First-principles data

[optB88-vdW on rev-vdW-DF2 geometries] Ni(111) (clean surface), ordered monolayer of the alkyne C10H18 (R-C≡CH → RCC* + ½ H2, R = octyl), coverage 3.85 molecules nm⁻², 1 per surface cell (remark: not checked against measurements; uncertain by about 0.2 μB): change in the ferromagnetic slab's spin magnetic moment on monolayer formation = -1.3 μB per molecule
[rev-vdW-DF2] bare Co(0001), ordered monolayer of the thiol C11H25NS (R-SH → RS* + ½ H2, R = 11-aminoundecyl), 3.81 molecules per nm², 1 per cell (remark: not checked against measurements; uncertain by about 0.2 μB): change in the ferromagnetic slab's spin magnetic moment on monolayer formation = -0.6 μB per molecule